PET-MAD-S 1.6 (machine-learned potential) gives yttrium indium aluminum nitride (Y4InAl2N7) (space group R3m) a B0 of 179 GPa.
DFT-PBEsol gives scandium tantalum titanium phosphide (ScTaTi2P2) (space group I4mm) a B0 of 165 GPa.
DFT-PBEsol gives NbTiGe (space group P-62m) a B0 of 173 GPa.
SevenNet-0 (machine-learned potential) gives MgSc2HfO6 (space group R3) a B0 of 157 GPa.
DFT-PBEsol predicts that hafnium oxide (Hf4O) (space group Pm-3m) has a B0 of 149 GPa.
DFT (r2SCAN) gives HfAg2BaSe3S (space group P1) a B0 of 33 GPa.
PET-OMat-S (machine-learned potential) predicts that the Pt-Cu-Zn compound PtCuZn4 (space group C2/m) has a B0 of 116 GPa.
PET-MAD-S 1.6 (machine-learned potential) gives Al2BNP2 (space group Cm) a B0 of 127 GPa.
DFT-PBEsol gives HgSbP (space group P3m1) a B0 of 47 GPa.
DFT-PBEsol predicts that LaCoP (space group I41md) has a B0 of 124 GPa.
DFT-PBEsol predicts that titanium niobium molybdenum nitride (Ti2NbMo3N6) (space group R3) has a B0 of 342 GPa.
PET-OMAD-S (machine-learned potential) predicts that YRuAl (space group P-62m) has a B0 of 113 GPa.
DFT-PBEsol gives BiSO (space group I4/mmm) a B0 of 80 GPa.
SevenNet-l3i5 (machine-learned potential) predicts that SnMg2Ge2O8 (space group C2/m) has a B0 of 135 GPa.
SevenNet-l3i5 (machine-learned potential) gives Ni10SiGe (space group P-1) a B0 of 206 GPa.
SevenNet-l3i5 (machine-learned potential) predicts that AlGaB2Sb4 (space group Pmm2) has a B0 of 56 GPa.
DFT (r2SCAN) gives the Mn-Zn compound MnZn12 (space group Im-3) (remark: doubtful) a B0 of 80 GPa.
PET-OMAD-S (machine-learned potential) predicts that the Ta-V-Mo compound TaV2Mo5 (space group I4/mmm) has a B0 of 228 GPa.
PET-OMAD-S (machine-learned potential) predicts that silver scandium tin sulfide (AgScSnS4) (space group Imma) has a B0 of 71 GPa.
DFT-PBEsol gives LiZnAs (space group P63/mmc) a B0 of 45 GPa.
DFT-PBEsol gives stannite ZnAg2SiS4 a B0 of 73 GPa.
DFT-PBEsol gives Au2AgIn2Sn (space group P-4m2) a B0 of 81 GPa.
DFT-PBEsol predicts that Ta2RhRu (space group P4/mmm) has a B0 of 262 GPa.
hybrid DFT (HSE06) predicts that W2CSi (space group Pmm2) has a B0 of 274 GPa.